DFT results

Crystal & Symmetry & System & measured & Theory & Remark & Result \\
\hline
ZrSnSSe3 & P3m1 & - & - & CHGNet 0.3.0+D3(BJ) (machine-learned potential) & - & atomic volume 23.8 Å^3/atom \\
Ta-W compound TaW2 & Fmmm, no. 69 & (001) plane strained biaxially by +1.5% & - & DFT-PBE & without LO-TO splitting & maximum zone-center phonon frequency (no LO-TO splitting) 188 cm^-1 \\
InAlGaSb3 (indium aluminum gallium antimonide) & Cm, no. 8 & - & - & PET-MAD-S 1.6 (machine-learned potential) & - & shear modulus (VRH average) 25.46 GPa; E_Hill 64.67 GPa; Hill-averaged Poisson ratio 0.270; estimated Vickers hardness (empirical correlation) 3.845 GPa; vL (polycrystal) 3.967 km s⁻¹; aggregate shear-wave velocity VS 2.227 km s⁻¹ \\
PrLaAl2Si2 (praseodymium lanthanum aluminum silicide) & Imm2, no. 44 & - & - & LDA (VWN) & - & electronic DOS in a window of about ±0.2 eV centered on the Fermi energy 2.406 states/eV per atom; spin polarisation of the electronic states near the Fermi level 87.01 %; maximum local spin moment 2.090 μB \\
Zr3Si3N8 & R3, no. 146 & (0001) plane strained biaxially by +1.2% & - & DFT (LDA) & - & calculated bandgap energy 2.33 eV \\
Cs2BiSbTe4 & C2/m, no. 12 & - & - & DFT (r2SCAN) & - & atomic volume 40.7 Å^3/atom \\
Bi2RuAlO6 (bismuth ruthenium aluminum oxide) & C2/m, no. 12 & 3 GPa & - & DFT-PBEsol & doubtful & magnetization M 0.07 μB/atom \\
barium aluminum niobate & Fm-3m, no. 225 & - & - & DFT-PBE & - & aggregate shear-wave velocity VS 4.002 km s⁻¹; θD from elastic constants 561.0 K \\
AlInGaN3 (aluminum indium gallium nitride) & I4mm, no. 107 & using the ScInGaN3 cell parameters & - & DFT-PBE & - & harmonic mean of the directional hole effective masses 0.638 m₀ \\
ilmenite-type zinc metagermanate & - & (10-10) plane strained biaxially by +1% & ZnGeO3 (ilmenite type, high-pressure phase, R-3): a = 4.957, c = 13.86 Å & DFT-PBE & - & c-axis lattice parameter 14.19 Å; mass density 5.921 g/cm^3; average distance from each atom to its closest neighbor 1.928 Å; shortest Zn–X distance (X in the first shell) 2.008 Å; maximum first-shell Zn–neighbour separation r_max 2.036 Å; lattice strain perpendicular to the (10-10) planes -0.787 % \\
Ta2Co21B6 (tantalum cobalt boride) & Fm-3m, no. 225 & - & - & DFT-PBE & - & maximum local spin moment 1.610 μB \\
CuAu-type InGaP2 & - & - & - & GFN1-xTB (tight binding) & - & elastic constant C44 42.38 GPa \\
InAlAsSb & Pmm2, no. 25 & - & - & DFT (LDA) & - & atomic volume 27.8 Å^3/atom \\
InAlSb2 (indium aluminum antimonide) & R3m, no. 160 & [1-100], [0001] shear strain component = +2.25% & - & PBEsol+D3 & without LO-TO splitting & maximum zone-center phonon frequency (no LO-TO splitting) 318 cm^-1 \\
NbWV2O8 (niobium tungsten vanadium oxide) & Cmm2, no. 35 & (100) plane strained biaxially by +1.2% & - & SevenNet-0 (machine-learned potential) & doubtful: it relaxed to a cell whose proportions differ from the given one's by over 8% & atomic volume 11.8 Å^3/atom \\
Ga4AsPSb2 & P-4m2, no. 115 & [110], [001] shear strain component = +1.12% & - & DFT-PBE & - & average distance from each atom to its closest neighbor 2.527 Å; shortest P–X distance (X in the first shell) 2.461 Å; maximum first-shell P–neighbour separation r_max 2.469 Å \\
SnHfSiO6 & P2 & - & - & DFT (LDA) & - & average electron effective mass 0.73 m₀ \\
AlB3N4 & P3m1, no. 156 & (11-20) plane strained biaxially by +2% & - & r2SCAN+D4 & - & calculated direct gap Eg,dir 5.082 eV \\
IrMn & P4/mmm & - & - & DFT-PBE & not the ground state & vL (polycrystal) 5.732 km s⁻¹; aggregate shear-wave velocity VS 3.420 km s⁻¹; θD from elastic constants 480.0 K \\
W4S3Te5 & Pm & +2% uniaxial strain along [010] & - & vdW-DF-cx & - & electronic DOS in a window of about ±0.4 eV centered on the Fermi energy 0.271 states/eV per atom \\
Cd5SSe2Te2 & Imm2, no. 44 & - & - & DFT-PBEsol & - & atomic volume 29.8 Å^3/atom \\
yttrium oxytelluride & I4/mmm, no. 139 & - & - & DFT (r2SCAN) & - & atomic volume 19.1 Å^3/atom \\
boron nitride & Fmm2, no. 42 & uniaxial [010] strain of -1% & - & DFT (LDA) & - & average electron effective mass 0.46 m₀ \\
Ir-Co compound IrCo & R-3m, no. 166 & (0001) plane strained biaxially by -2.25% & - & PW91 & not the ground state & electronic DOS in a window of about ±0.2 eV centered on the Fermi energy 1.448 states/eV per atom; average Fermi velocity 3.808 10⁵ m/s; spin polarisation of the electronic states near the Fermi level -1.03 %; maximum local spin moment 1.263 μB \\
Ga2NSb & P3m1 & - & - & WC & doubtful & density of states at the Fermi level 0.379 states/eV per atom \\
K2CoNiF6 (potassium cobalt nickel fluoride) & P4/mmm, no. 123 & (001) plane strained biaxially by +1% & - & MACE-MPA-0 (machine-learned potential) & - & E_strained − E_unstrained 1.000 meV atom⁻¹; average in-plane stress (tensile positive) 1.128 GPa \\
Mg2PCl & P-6m2 & - & - & PET-OMat-S (machine-learned potential) & - & lowest zone-center optical phonon frequency (negative if imaginary) 96.57 cm^-1 \\
CdHgBr2I2 & P-4m2, no. 115 & (001) plane strained biaxially by +3% & - & PBE+D3(BJ) & doubtful & direction-averaged optical dielectric constant 5.144 \\
chromium metal & Im-3m, no. 229 & - & a = 2.884 Å (bcc, 298 K), density = 7.1 g/cm³ (given as specific gravity) & DFT-PBE & doubtful & a 2.849 Å; mass density 7.468 g/cm^3; average distance from each atom to its closest neighbor 2.467 Å \\
LaB2C2 & P4/mbm, no. 127 & - & - & DFT (LDA) & - & electronic DOS in a window of about ±0.2 eV centered on the Fermi energy 0.199 states/eV per atom \\
Cu5Co4Ni & P4/mmm & - & - & EAM (force field) & doubtful: it relaxed to a cell whose proportions differ from the given one's by over 8% & lowest zone-center optical phonon frequency (negative if imaginary) 76.97 cm^-1 \\
Cd2SeTe & P3m1, no. 156 & 4 GPa & - & GW (G0W0 from PBE) & - & calculated direct gap Eg,dir 1.007 eV \\